Compound & Space group & Case & Functional & Remark & Result \\
\hline
F-terminated m-HfO$_2$($\bar{1}$11) (18.3 F nm⁻²) & - & N atom (bonded to N and C, and to Hf of the surface) of intact adsorbed benzotriazole, at a coverage of 0.76/nm² & r2SCAN+rVV10 & the surface is metastable, as it has a lower form; a bond of the surface opens & bond length N-N 1.30 Å; bond length N-C 1.36 Å; bond length N-Hf (to the surface) 2.31 Å; height above the adsorbate-free surface's top heavy atom -0.1 Å \\
molybdenite (MoS$_2$) & P6$_3$/mmc & (N$_{\mathrm{S}}$–N$_{\mathrm{S}}$) defect complex, D$_{3h}$-symmetric center with q = 0, 2H host with measured lattice constants & HSE06 & the structure may be metastable in r2SCAN & bond length N-N (at the defect) 1.489 Å \\